Simulation summary

crystal; space group; method; formation enthalpy [eV/atom]
K3Na3(NO2)Br5; Cm; r²SCAN; -1.6
Ni2BeP2; I4/mmm; r²SCAN; -0.1
ordered Mg0.25Hg0.25Cd0.5Te; C2; r2SCAN+rVV10; -0.4
Sr3Ni6Zn2Ge; P-3m1; r²SCAN; -0.2
CaCuSbF; P4/nmm; r2SCAN+rVV10; -1.9
Li4P2S6; P-31m; HSE06+D3; -1.1
MoSe2O7; P1; r²SCAN; -1.2
BaBi; Pm-3m; r2SCAN+rVV10; -1.0
BaIrB; Cmce; r²SCAN; -0.3
Ca3Zn6Ga5; C2/m; r²SCAN; -0.3
KTaF6; P42/mcm; r2SCAN+rVV10; -3.5
La2YbS4; I-42d; r²SCAN; -2.5